Calculations on a Zn atom (bonded to 4 O; 2.80 Å from the defect) at an O vacancy (charge +2; the missing O was bonded to 2 In and 1 Ga; nearest metals Ga at 2.0 Å, In at 2.4 Å, Zn at 2.8 Å, Ga at 2.8 Å and In at 2.8 Å) in InGaZnO4 in a low-density amorphous state at 4.75 g/cm³ with LAK on r²SCAN geometries (remark: such values missed their lab check; a learned potential made the glass; includes a lasting rearrangement of the glass) yield a ⁶⁷Zn NMR quadrupolar coupling parameter C_Q of 33.4 MHz.
Calculations on a Zn atom (bonded to 4 O at 1.92 to 2.00 Å) in amorphous multicomponent oxide with In, Ga and Zn cations in a mole ratio of 1:1:2 (non-defective cell, melt-quench realization 5) with r²SCAN with semicore states (remark: such values missed their lab check; a learned potential made the glass) yield a ⁶⁷Zn NMR quadrupolar coupling parameter C_Q of 24.3 MHz.